At the r²SCAN+D4 level, boron nitride (BN) (P63/mmc, no. 194) shows a formation energy per atom of -1.4 eV atom⁻¹. Experiment gives BN (P63/mmc) a formation enthalpy of -252.3 kJ/mol (hexagonal, 300 K).
According to r²SCAN, MoS2 incorporating 30% WS2 and 10^20.7 niobium atoms per cm³, grown at 1100 °C with anion share 0.75 under a hydrogen pressure of 10^−4 bar and subsequently heat-treated at 675 °C (remark: hydrogen from H2 or its compound with the anion, whichever gives it the lower chemical potential; an upper limit) has a log10(compensating charge concentration [cm^-3]) of 12.